Simulation summary

Calculations on an O atom (bonded to 2 In, 1 Ga and 1 Zn; to 1 In, 1 Ga and 1 Zn without the defect; 3.52 Å from the defect) at an O vacancy holding two H (charge +2; as one H on metal and a hydroxyl; the missing O was bonded to 1 In, 1 Ga and 1 Zn; nearest metals In at 2.0 Å, Ga at 2.0 Å, Zn at 2.5 Å, Zn at 2.9 Å and Ga at 2.9 Å) in a-InGaZnO<sub>4</sub> cooled at a rate of 3 × 10¹² K/s with DFT (r2SCAN) (remark: not checked against measurements; a learned potential made the glass; without the cell's charged background, about 0.2 eV higher per unit of positive charge; with the core hole its sign may differ) yield an initial-state O 1s core-level binding energy shift relative to the O average in the defect-free film of 0.22 eV and an initial-state O 1s core-level binding energy shift relative to the same atom in the defect-free structure of 0.17 eV.